DFT results

AlCaO5Ta (C2/c) was studied in r²SCAN shifted to the HSE06 gap, where its refractive index at 589 nm (along b) equals 1.90, its refractive index at 589 nm (perpendicular to the bc plane) equals 1.91 and its refractive index at 589 nm (along c) equals 1.91.
Cd3Cl8Sr (R-3m) was studied in r²SCAN+rVV10 shifted to the HSE06 gap, where its refractive index at 589 nm (across c) equals 1.84 and its refractive index at 589 nm (along c) equals 1.80.
TlBi2ScO6 (R3) was studied in r²SCAN shifted to the HSE06 gap, where its refractive index at 589 nm (across c) equals 2.46 and its refractive index at 589 nm (along c) equals 2.34.
RaCdF4 (Cmc21) was studied in r²SCAN shifted to the HSE06 gap, where its refractive index at 589 nm (along a) equals 1.56, its refractive index at 589 nm (along b) equals 1.55 and its refractive index at 589 nm (along c) equals 1.55.
Within r²SCAN+rVV10 shifted to the HSE06 gap, C28H26N2O4Ti (C2) is found to have a refractive index at 589 nm (along b) of 1.80, a refractive index at 589 nm (at 30° from c) of 1.84 and a refractive index at 589 nm (at 21° from a) of 1.96.
CuKMgS2 (P2/c) was studied in r²SCAN shifted to the HSE06 gap, where its refractive index at 589 nm (nearly perpendicular to the bc plane) equals 2.06, its refractive index at 589 nm (at 3° from c) equals 2.09 and its refractive index at 589 nm (along b) equals 2.12.
BaF7Sr2 (C2/m) was studied in r²SCAN shifted to the HSE06 gap, where its refractive index at 589 nm (at 44° from a) equals 1.46, its refractive index at 589 nm (along b) equals 1.47 and its refractive index at 589 nm (at 42° from c) equals 2.34.
Within r²SCAN shifted to the HSE06 gap, F19Ga3Pb5 (I4cm) is found to have a refractive index at 589 nm (across c) of 1.71 and a refractive index at 589 nm (along c) of 1.69.
Within r²SCAN shifted to the HSE06 gap+SOC, HfNI (R-3m) is found to have a refractive index at 589 nm (across c) of 2.71 and a refractive index at 589 nm (along c) of 2.72.
S2ScTl (P63/mmc) was studied in r²SCAN shifted to the HSE06 gap, where its refractive index at 589 nm (across c) equals 2.89 and its refractive index at 589 nm (along c) equals 3.00.
SrPbGeO4 (P212121) was studied in r²SCAN shifted to the HSE06 gap, where its refractive index at 589 nm (along a) equals 2.02, its refractive index at 589 nm (along b) equals 2.02 and its refractive index at 589 nm (along c) equals 2.03.
Experimentally, Hg6Si2O7 (C2/m) has a refractive index of 2.1 (at 589 nm, least principal value). Within r²SCAN shifted to the HSE06 gap, Hg6Si2O7 (C2/m) is found to have a refractive index at 589 nm (along b) of 2.23, a refractive index at 589 nm (at 4° from c) of 2.31 and a refractive index at 589 nm (nearly perpendicular to the bc plane) of 2.70.